Computed values

LiScTeSe in P3m1, (11-20) surface
functional: r2SCAN+rVV10
E_surf: 0.63 J m⁻²

Cs2Sr2C3O9 (310) in I213, #199
functional: r2SCAN+rVV10
remark: may be polar
E_surf: 0.66 J m⁻²

RhTa8 (310) in I4/mmm, #139
functional: r2SCAN
E_surf: 2.88 J m⁻²

HfSe2S in P21/m, (001) surface
functional: r2SCAN+rVV10
E_surf: 0.18 J m⁻²

Al3BC3 (21-30) in P63/mmc, #194
functional: r2SCAN
E_surf: 1.94 J m⁻²

Hf3Sc2N5 (31-2) in C2/m, #12
functional: r2SCAN
E_surf: 1.64 J m⁻²

CdMgSe2 (112) in P-4m2, #115
functional: r2SCAN+rVV10
E_surf: 0.56 J m⁻²

RhNb36Si23 (111) in Pmm2, #25
functional: r2SCAN
E_surf: 2.43 J m⁻²

Mg2Ga2S5 in P-3m1, (0001) surface
functional: r2SCAN+rVV10
E_surf: 0.13 J m⁻²

Mo2Hf (11-21) in P63/mmc, #194
functional: r2SCAN
E_surf: 2.95 J m⁻²

V3Ru4Si in R-3m, (10-10) surface
functional: r2SCAN
E_surf: 2.65 J m⁻²

Ba8As5Cl (121) in I-4, #82
functional: r2SCAN+rVV10
remark: perhaps lowered by a distortion
E_surf: 0.66 J m⁻²

Zn16Cu7Zr6 (211) in Fm-3m, #225
functional: r2SCAN
E_surf: 1.77 J m⁻²

Fe7Au in Im-3m, (100) surface
functional: r2SCAN
E_surf: 2.03 J m⁻²

GaFe7 (100) in I4/mmm, #139
functional: r2SCAN
E_surf: 2.33 J m⁻²

PaB4 (221) in P4/mbm, #127
functional: r2SCAN+rVV10
E_surf: 2.42 J m⁻²

BiNaTe2 (10-11) in R-3m, #166
functional: r2SCAN+rVV10
E_surf: 0.47 J m⁻²

hexagonal NbB2 (10-11)
functional: r2SCAN+rVV10
E_surf: 2.13 J m⁻²

ZnCu2SiTeS3 (001) in Cm, #8
functional: r2SCAN+rVV10
E_surf: 0.58 J m⁻²

CsCl-type RuZr (100)
functional: r2SCAN
E_surf: 2.42 J m⁻²

B2 YIn in Pm-3m, (321) surface
functional: r2SCAN
E_surf: 1.00 J m⁻²

Ag4In3SbSe8O32 (31-1) in C2/m, #12
functional: r2SCAN
E_surf: 0.36 J m⁻²

Zn8MgCa7O16 (11-2) in Cm, #8
functional: r2SCAN
E_surf: 1.13 J m⁻²

In6Cu6Ca (100) in Immm, #71
functional: r2SCAN
E_surf: 0.93 J m⁻²